Task: estimate the r2SCAN on HSE06 geometries result for Ta incorporated on the Ga sublattice in GaAs (gallium monoarsenide) (charge 0, spin 1, about Td symmetry, nucleus: As with 4 Ga at 2.45 to 2.46 Å, 6.2 Å from the atom with the most spin, mean of 12 alike).
Answer: ⁷⁵As NQCC -1.84 MHz and net unpaired spin inside the atomic Voronoi polyhedron 0.004 electrons